Computed values

AM05 gives Si_As (site 2 of 2) in monoclinic In4P2AsSb (Cm, monoclinic) (substitution level 1/4) (remark: doubtful: it includes the strain energy of another functional's geometry) a substitutional energy of 1.36 eV.

DFT (LDA) gives In_Al (next to 6 Ca and 3 Mg) in hexagonal CaMgAl (P-62m, hexagonal) (substitution level 1/9) (remark: doubtful: it includes the strain energy of another functional's geometry) a substitutional energy of -0.72 eV.

PET-OMAD-S (machine-learned potential) gives As substituting for Se (next to 1 Nb and 2 Zr) in a sheet of Zr2NbSe6 (1 in 18) a substitutional energy of 1.39 eV.

DFT (r2SCAN) predicts that Cd substituting for In in Sc4InAlN6 (P3m1) (1 in 4) has a substitutional energy of 1.85 eV.

BEEF-vdW predicts that Zn substituting for Ag in Pt3Ag (I4/mmm) (1 in 8) has a substitutional energy of -1.33 eV.

PET-OMat-S (machine-learned potential) gives Pb substituting for Si in Hf2Si (I4/mcm) (1 in 8) a substitutional energy of 2.78 eV.

DFT-PBEsol predicts that P_C (next to 2 Nb, 2 Ta and 2 Ti) in tetragonal Ti2TaNbC4 (I4/mmm, tetragonal) (substitution level 1/16) has a substitutional energy of 1.74 eV.

DFT (r2SCAN) gives Ru_Pt (site 1 of 3) in tetragonal Pt3Al (P4/mbm, tetragonal) (substitution level 1/24) a substitutional energy of 1.20 eV.

hybrid DFT (HSE06) predicts that Sn_In (site 5 of 5) in rhombohedral In5Al2N3As4 (R3m, rhombohedral) (substitution level 1/15) has a substitutional energy of 0.27 eV.

DFT (r2SCAN) gives Fe_Rh in hexagonal BaRh3B2 (P6/mmm, hexagonal) (substitution level 1/18) a substitutional energy of 1.85 eV.

hybrid DFT (HSE06) gives Bi_As (next to 1 Al and 3 Ga) in tetragonal ordered Ga0.625Al0.375As (P-4m2, tetragonal) (substitution level 1/32) a substitutional energy of 1.39 eV.

PET-OMAD-S (machine-learned potential) gives Al_Si (9-fold site) in monoclinic ZrTaIr2Si2 (P21/m, monoclinic) (substitution level 1/8) a substitutional energy of 0.94 eV.